Computed values

CoFeO5V (space group Pnma) / r²SCAN+U / maximum local moment m_max 3.95 Bohr magnetons / net magnetization 0.23 T / E(lowest non-FM order) − E(FM) -58 meV per magnetic atom
VSi2B2O8 (space group P-3) / r²SCAN+U / maximum local moment m_max 2.37 Bohr magnetons / net magnetization 0.00 T / E(lowest non-FM order) − E(FM) -2 meV per magnetic atom
YCr2As3 (space group P63/mmc) / r²SCAN+rVV10 / maximum local moment m_max 2.95 Bohr magnetons / net magnetization 0.00 T / magnitude of the spin polarisation P at the Fermi energy 0.00 % / E(lowest non-FM order) − E(FM) -78 meV per magnetic atom
Sc3VO6 (space group R-3) / r²SCAN+U (remark: the magnetic order is undecided) / maximum local moment m_max 1.55 Bohr magnetons / net magnetization 0.20 T / E(lowest non-FM order) − E(FM) 0.0 meV per magnetic atom